Computed values

InAl4PAs4 in Imm2, No. 44; r2SCANh; theoretical smallest direct gap: 2.148 eV
C4H16B5NO11 in P1, No. 1, (001) plane strained biaxially by +0.75%; HSE06+D3; theoretical smallest direct gap: 7.201 eV